First-principles data

HSE06 hybrid DFT gives the ZnCdSeS(11-20) surface [P3m1] (outermost layer ZnCdSeS, subsurface ZnCdSeS, from the bulk band edges) an electron affinity of 4.17 eV.
r2SCAN meta-GGA predicts that the RhPdAgO4(110) surface [Imma] (outermost layer Ag, subsurface 2 O, from the bulk band edges) has an electron affinity of 4.42 eV.
HSE06 hybrid DFT predicts that the BaS2C2N2(001) surface [C2/c] (outermost layer N, subsurface C, from the bulk band edges) has an electron affinity of 2.28 eV.
r2SCAN+U gives the (110) surface of Mg2VO4 [I41/amd] (ending in half a plane of Mg2O4 over V, from the bulk band edges) an electron affinity of 4.09 eV.
HSE06 hybrid DFT predicts that the Sn3Zn3Cu6Se4S8(010) surface [Cm] (outermost layer Cu4S4 (out of Cu6S6), subsurface Zn3Sn3Se4S2, from the bulk band edges) has an electron affinity of 4.88 eV.
r2SCAN+rVV10 gives the AlHg2CuTe4(110) surface [Pmn21] (outermost layer CuTe, subsurface HgTe, from the bulk band edges) an electron affinity of 4.40 eV.
r2SCAN meta-GGA predicts that the MgCs3H5(101) surface [I4/mcm] (outermost layer half a layer of H, subsurface H and Cs, from the bulk band edges) has an electron affinity of 0.94 eV.
HSE06 hybrid DFT gives the ErLiSe2(10-14) surface [R-3m] (outermost layer ErLiSe2, subsurface ErLiSe2, from the bulk band edges) (remark: 4f levels left out) an electron affinity of 3.11 eV.
r2SCAN meta-GGA gives the ZnCu2SiSe2S2(111) surface [Fmm2] (outermost layer half a layer of Zn, subsurface S, from the bulk band edges) an electron affinity of 4.16 eV.
r2SCAN meta-GGA gives the VBi3O7(001) surface [P-1] (outermost layer Bi, subsurface O, from the bulk band edges) an electron affinity of 3.20 eV.
r2SCAN meta-GGA predicts that the (001) surface of Sr2WO5 [Pnma] (ending in Sr over O, from the bulk band edges) has an electron affinity of 1.01 eV.
HSE06 hybrid DFT gives the (110) surface of AgZn2InTe4 [I-42m] (ending in Zn2Te2 over AgInTe2, from the bulk band edges) an electron affinity of 4.09 eV.
r2SCAN meta-GGA gives the Mg4Bi2O9(10-10) surface [P-3c1] (outermost layer O, subsurface Mg2O, O, O and Bi2O, from the bulk band edges) an electron affinity of 5.03 eV.
HSE06 hybrid DFT gives the Cs2Hg3I8·H2O(010) surface [Cm] (outermost layer HgI, subsurface I, from the bulk band edges) an electron affinity of 4.22 eV.
r2SCAN+rVV10 predicts that the (100) surface of C9H11Cd2NO13 [P-1] (ending in H (out of H2O2) over half a plane of H, HO2 (out of H2O2) and 2 O, from the bulk band edges) has an electron affinity of 3.57 eV.
r2SCAN meta-GGA gives the tetragonal NbGdO4(112) surface (outermost layer O, subsurface 2 O, from the bulk band edges) an electron affinity of 3.23 eV.